First-principles data

Crystal & Space group & System & Method & Remark & Result \\
\hline
ZrC & Fm-3m & dissolved Ir, rich limits set by the pure elements or spontaneous vacancies, ignoring other compounds & RPBE on r2SCAN geometries & the same calculation in r2SCAN missed its lab check; this route is in doubt & Q (V_Zr mechanism, equilibrium, Zr-rich, from the most stable site) 9.37 eV; Q (V_Zr mechanism, equilibrium, C-rich, from the most stable site) 8.49 eV \\
ZrSi$_{2}$ (zirconium disilicide) & Cmcm & Ru solute, rich limits set by the pure elements or spontaneous vacancies, ignoring other compounds & PBEsol on r2SCAN geometries & the same calculation in r2SCAN missed its lab check & Q (V_Zr mechanism, equilibrium, Zr-rich, from the most stable site) 10.58 eV; Q (V_Zr mechanism, equilibrium, Si-rich, from the most stable site) 6.02 eV \\
ZrB$_{2}$ (zirconium diboride) & P6/mmm & Si solute, rich limits set by the pure elements or spontaneous vacancies, ignoring other compounds & PBEsol on r2SCAN geometries & the same calculation in r2SCAN missed its lab check; may not be converged with the cell's size; this route is in doubt & Q (V_Zr mechanism, equilibrium, Zr-rich, from the most stable site) 14.82 eV; Q (V_Zr mechanism, equilibrium, B-rich, from the most stable site) 6.71 eV \\
ZrN & Fm-3m & dissolved Hf, rich limits set by the pure elements or spontaneous vacancies, ignoring other compounds & RPBE on r2SCAN geometries & the same calculation in r2SCAN missed its lab check & Q (V_Zr mechanism, equilibrium, Zr-rich, from the most stable site) 6.16 eV; Q (V_Zr mechanism, equilibrium, N-rich, from the most stable site) 4.19 eV \\